Calculated properties

With r2SCAN+rVV10 shifted to the HSE06 gap, we obtain for K₅InBr₆ [C2/m] a static index of refraction (electronic only) of 1.74, an optical permittivity ε_opt of 3.02, a real part of the complex refractive index at 589 nm of 1.79, a zero-frequency electronic birefringence Δn(0) of 0.000, a 589 nm birefringence of 0.000 and an Abbe number of 21.

With r2SCAN, we obtain for Sr₄GeN₄ [P2₁/c] a 11 component of the elastic stiffness tensor in Voigt notation of 133 GPa, a 12 component of the elastic stiffness tensor in Voigt notation of 52.7 GPa, a 13 component of the elastic stiffness tensor in Voigt notation of 59.4 GPa, a 22 component of the elastic stiffness tensor in Voigt notation of 133 GPa, a 23 component of the elastic stiffness tensor in Voigt notation of 26.3 GPa and a 33 component of the elastic stiffness tensor in Voigt notation of 112 GPa.

With r2SCAN+rVV10, we obtain for C12H12N4O4Zn [P-1] an energy separation ΔE to the next valence band of 0.00 eV.

Calculations on Ti₄Ta₂NbMo₂ [P-1] with r2SCAN yield a 11 component of the elastic stiffness tensor in Voigt notation of 243 GPa, a 12 component of the elastic stiffness tensor in Voigt notation of 134 GPa, a 13 component of the elastic stiffness tensor in Voigt notation of 126 GPa, a 22 component of the elastic stiffness tensor in Voigt notation of 237 GPa, a 23 component of the elastic stiffness tensor in Voigt notation of 123 GPa and a 33 component of the elastic stiffness tensor in Voigt notation of 244 GPa.

With r2SCAN, we obtain for BaMg₆Sn₂ [P4/mmm] a cell volume per atom of 27 Å³/atom.

With r2SCAN+rVV10, we obtain for RbLiPa2Te5 [I4/mcm] a formation enthalpy of -1.1 eV atom⁻¹.

Calculations on Sr₃BCNCl₂ [Pnma] with r2SCAN yield a slope of E_g versus pressure of -22.1 meV/GPa, a calculated band-gap deformation potential dE_g/d ln V of 1.08 eV, a calculated slope of the minimum direct gap vs. ln(V/V_0) of 1.08 eV and a hydrostatic bulk modulus of 48.7 GPa.

With r2SCAN+rVV10, we obtain for As₄Te₃ [R-3m] a density of states at the Fermi energy of 0.054 per eV per atom.

With r2SCAN, we obtain for Ca2Cu15Al2 [R-3m] an ε′(633 nm) of -12 and an imaginary part of the relative permittivity at 633 nm of 10.

Calculations on Mg₃₀NiTiO₃₂ [P4/mmm] with r2SCAN+U yield an electric field gradient V_zz at Ni of -23.5 ×10²¹ V/m², a (V_xx − V_yy)/V_zz at the Ni site of 0.00, a modulus of the nickel nuclear quadrupole coupling e²Qq/h of 92.1 MHz, a frequency of the uppermost Ni NQR line of 46.0 MHz, an electric field gradient V_zz at Ti of -0.73 ×10²¹ V/m² and a (V_xx − V_yy)/V_zz at the Ti site of 0.00.

Calculations on La₂₁Mn₈C₁₂Bi₇ [Fm-3m] with r2SCAN yield an abs(m_spin) on Mn (SOC) of 2.52 Bohr magnetons.

With HSE06, we obtain for KCd4As3 [R-3m] a calculated E_g of 0.1 eV.

Calculations on SrCoIrGe₂ [I-4m2] with r2SCAN yield a modulus of the cobalt nuclear quadrupole coupling e²Qq/h of 38.8 MHz, a frequency of the uppermost Co NQR line of 8.31 MHz, an electric field gradient V_zz at Ge of 7.05 ×10²¹ V/m², a (V_xx − V_yy)/V_zz at the Ge site of 0.46, a modulus of the germanium nuclear quadrupole coupling e²Qq/h of 33.4 MHz and a frequency of the uppermost Ge NQR line of 5.48 MHz.

With r2SCAN, we obtain for ScTi₂TaC₄ [I4/mmm] an ε_2^inter(0.5 eV) of 31, an ε_2^inter(0.75 eV) of 33, an ε_2^inter(1 eV) of 27, an ε_2^inter(1.25 eV) of 22, an ε_2^inter(1.5 eV) of 18 and an ε_2^inter(2 eV) of 16.

With r2SCAN, we obtain for Tb₅Au₂Bi [I4/mcm] (remark: metallic, and in good metals electrons carry most of the heat) a bulk-to-shear modulus ratio of 2.57, a longitudinal wave velocity of 3.07 km s⁻¹, a v_t of 1.55 km s⁻¹, a mean acoustic wave velocity of 1.74 km s⁻¹, a Debye temperature T_D of 172 K and a lower limit of lattice thermal conductivity of 0.38 W/(m·K).

Calculations on Cd₃PI₂Br [Pm] with r2SCAN+rVV10 yield a compression modulus of 21 GPa.

Calculations on BaYAgTe₂S [Cmcm] with r2SCAN+rVV10 yield a shear modulus μ of 28.2 GPa, an elastic modulus (E) of 70.8 GPa, a Poisson's ratio (μ) of 0.25, a D_calc of 5.93 g cm⁻³, a hydrostatic bulk modulus of 47.4 GPa and an A_U of 0.13.

With r2SCAN, we obtain for Ti₄RuBi₂ [I4/mcm] an abs(m_spin) on Ti (SOC) of 0.42 Bohr magnetons and a net spin moment with SOC of 2.05 μB per formula unit.

With r2SCAN, we obtain for LiSrB9O15 [R3c] an in-plane (ab) electron effective mass of 0.63 m₀ and an effective electron mass in the c direction of 0.64 m₀.

Calculations on Cs₂Rb₃OsO₆ [C2/m] with r2SCAN yield an average Bader charge of Cs of 0.84 e, an average Bader charge of Rb of 0.84 e, an average Bader charge of Os of 2.71 e and an average Bader charge of O of -1.15 e.

Calculations on Dy₆Ni₂Ga [Immm] with r2SCAN yield a gallium 4p occupation number per atom of 2.5 and a centroid of the occupied Ga 4p PDOS (E_F = 0) of -1.79 eV.

Calculations on YZrS [P4/nmm] with HSE06 yield a calculated E_g of 0.0 eV.

Calculations on BaTe [P6₃/mmc] with r2SCAN+rVV10 shifted to the HSE06 gap yield a calculated absorption edge offset above E_g of 0.35 eV, an absorption threshold for vertical transitions at α = 10 μm⁻¹ of 2.90 eV, a coefficient of direct absorption for 589 nm light of 0.00 per μm and a photovoltaic efficiency limit of a 0.5 μm film from direct optical transitions of 12.5 %.

Calculations on Co2Ni2Rh [C2/m] with r2SCAN yield a compression modulus of 226 GPa.